Computed values

Crystal & Space group & System & Functional & Remark & Result \\
\hline
reaction Ru(CH2CHCH2)2(cod)* → Ru(CH2CHCH2)(cod)* + CH2CHCH2* on Ru(0001) precovered with 1.9 CH2CHCH2 per nm² & - & 1.59 nm² cell, cod: 1,5-cyclooctadiene & harmonic transition-state theory on RPBE//rev-vdW-DF2 & the path may rise further; a lower path may have been missed; any barrier to entering the layer is left out; only an estimate, as no saddle converged; may be too fast, as any rise to the separated fragments isn't counted & decadic logarithm of the reactive sticking coefficient at 300 °C in the absence of blocking by the layer -16.7 \\
surface reaction CH$_{2}$CH(ads) + O(ads) → CH$_{2}$C(ads) + OH(ads) on Rh(100) & - & - & RPBE//rev-vdW-DF2 & not checked against measurements & reaction energy with each species adsorbed separately -0.53 eV \\
amorphous gallium zinc oxide with an atomic Ga:Zn ratio of 1:5 & - & O atom (bonded to 1 Ga and 3 Zn; 3.74 Å from the defect) at an O vacancy (charge 0; the missing O was bonded to 2 Ga and 1 Zn; nearest metals Ga at 1.5 Å, Ga at 1.5 Å, Zn at 2.1 Å, Zn at 3.0 Å and Zn at 3.4 Å) & LAK on r2SCAN geometries & such values missed their lab check; a learned potential made the glass; the sign means little, as η is near 1 & NQCC C_Q for ¹⁷O -2.17 MHz \\
InGaZnO$_{4}$ in the amorphous phase & - & O atom (of a hydroxyl; neighbours In at 2.10 Å (which has 6 O), In at 2.14 Å (5 O); H at 0.995 Å; 1.0 Å from the defect) at interstitial H (charge +1; as a hydroxyl; nearest metals Zn at 2.6 Å, In at 2.6 Å, Ga at 2.6 Å, In at 2.7 Å and Zn at 2.8 Å) & r2SCAN with half a core hole & such values missed their lab check; a learned potential made the glass; includes a lasting rearrangement of the glass & oxygen K-edge absorption threshold shift ΔE relative to the same atom in the absence of the defect 1.32 eV; shift in the center of gravity of the O K-edge absorption relative to the same atom without the defect 1.38 eV \\
Ir(111) surface with a 1/4 ML (2×2) oxygen overlayer in fcc hollow sites & - & N atom (bonded to H and 2 C, and to Ir of the surface; donating an H bond to O) of intact adsorbed HNEt2, surface coverage 0.98 nm⁻² & PBEsol ΔSCF on r2SCAN+rVV10 geometries & not checked against measurements & core-level N 1s binding-energy shift (relative to N bonded to H and 2 C in gaseous HNEt2, after adding the adsorbate-free surface's work function) 0.62 eV \\
chlorinated monoclinic HfO$_{2}$($\bar{1}$11) surface holding 6.9 bridging and 2.3 terminal Cl per nm² & - & surface Cl atom (bonded to H and Hf; donating an H bond to Cl; 0.9 Å above the adsorbate-free surface's top heavy atom) beside reacted HF (split into F (on Hf) and H (on Cl)), surface coverage 0.76 nm⁻² & HSE06 ΔSCF on r2SCAN+rVV10 geometries & its lab check passed, but had no case like this; other products may be lower & Cl 2p3/2 core ionization energy (relative to the vacuum level of the surface with no adsorbate, calibrated using one experimental peak) 205.74 eV \\
AlCTa$_{2}$ & P6$_{3}$/mmc & Sb hopping between interstitial positions & optB86b-vdW on r2SCAN geometries & not checked against measurements & migration barrier within the (001) plane 1.19 eV; upper bound on the migration barrier for three-dimensional diffusion 8.55 eV; highest saddle-point energy along the Sb diffusion path relative to bulk Sb 4.22 eV \\
gaseous Si(SH)3 & - & name: tris(sulfanyl)silicon & G0W0@ωB97X-D3(BJ)//ωB97X-D3(BJ) & not checked against measurements & binding energy of the occupied level numbered 13 from the HOMO, degenerate sets counted once 23.6 eV \\
4H-SiC(11$\bar{2}$0) dosed from the pristine state to 0.9 adsorbed HBr per nm² & - & 1.07 nm² slab cell & r2SCAN+rVV10 & from a provisional projection & pre-modification mean ICOHP of the back bonds to Si that survive, at surface C that becomes bonded to 1 added H -8.53 eV; final-state average ICOHP of the unbroken back bonds to Si of surface C atoms having 1 added H neighbors -7.25 eV \\
amorphous In-Ga oxide (In:Ga = 2:1) & - & O atom (bonded to 3 In and 1 Ga; 2.97 Å from the defect) at interstitial H (charge +1; as a hydroxyl; nearest metals In at 2.5 Å, In at 2.6 Å, In at 2.7 Å, In at 2.7 Å and Ga at 3.2 Å) & r2SCAN meta-GGA & such values missed their lab check; a learned potential made the glass & NQCC C_Q for ¹⁷O 2.74 MHz; η (EFG) 0.44 \\
gas-phase dissociative electron attachment e⁻ + InMe(NMe3) → In(NMe3)⁻ (as loosely held pieces) + CH3 & - & - & PBE0-D3(BJ)//ωB97X-D3(BJ) & not checked against measurements & thermochemical threshold at 0 K 2.07 eV \\
As vacancy in the interfacial region between HfO$_{2}$ and the In-terminated InAs(001) substrate & - & d = 8.1 Å from interface 1 on the InAs side, upper InAs (001) face with cation termination contacting HfO$_{2}$, 4×In coordination & HSE06 hybrid DFT & one site in one model; one charge is only metastable; includes a wider rearrangement of the stack; not converged with the cell's size; this method missed its lab check; includes rebonding & ΔQ = (Σ m$_{i}$ ΔR_i²)^½ between charge states -1 and -3 21.0 amu^½ Å \\